DFT results

When Mg_Al–Si_Al in θ-Al2O3 (charge -1, spin 1/2, on the Al site with 4 O at a mean 1.77 Å and the Al site with 6 O at a mean 1.93 Å, about C1 symmetry, nucleus: O with 1 Si at 1.71 Å and 2 Al at 1.87 to 1.90 Å, 1.71 Å from the atom with the most spin) is calculated with HSE06 (remark: this charge is never the stable one), the principal ¹⁷O hyperfine value (smallest in size) is -109 MHz, the principal ¹⁷O hyperfine value (middle in size) is -110 MHz, the principal ¹⁷O hyperfine value (largest in size) is -139 MHz and the core-polarization part of the isotropic ¹⁷O hyperfine coupling is 5.54 MHz.
We ran HSE06 on Ge_Zr–Hf_Zr in monoclinic ZrO2 (charge -1, spin 1/2, about C1 symmetry, nucleus: O with 3 Zr at 2.10 to 2.21 Å, 2.46 Å from the atom with the most spin) (remark: this charge is never the stable one) and found that its principal ¹⁷O hyperfine value (smallest in size) is -27.6 MHz, its principal ¹⁷O hyperfine value (middle in size) is -27.6 MHz, its principal ¹⁷O hyperfine value (largest in size) is -51.4 MHz and its core-polarization part of the isotropic ¹⁷O hyperfine coupling is 6.02 MHz.